Simulation summary

Crystal & Symmetry & Functional & Remark & Result \\
\hline
tetragonal BaRhIn$_{5}$ & P4/mmm, #123 & DFT-r2SCAN & metallic, and in good metals electrons carry most of the heat & bulk over shear modulus 1.59; longitudinal sound speed 3.65 km/s; transverse sound speed 2.13 km/s; mean sound speed 2.37 km/s; Debye temperature 238 K; minimum lattice thermal conductivity 0.50 W/(m K) \\
orthorhombic PdAu$_{3}$ & Pmmn, #59 & DFT-r2SCAN & - & states at Fermi level with spin-orbit coupling 0.30 per eV per atom \\
tetragonal Hf$_{2}$TiNi$_{9}$ & P4/mmm, #123 & DFT-r2SCAN & - & reflectance (450 nm) 62 %; reflectance (550 nm) 64 %; reflectance (633 nm) 65 %; reflectance (650 nm) 64 % \\
trigonal FeAl$_{2}$F$_{9}$ & P$\bar{3}$m1, #164 & r²SCAN+U & - & bulk over shear modulus 1.85; longitudinal sound speed 8.44 km/s; transverse sound speed 4.73 km/s; mean sound speed 5.27 km/s; Debye temperature 675 K; minimum lattice thermal conductivity 1.8 W/(m K) \\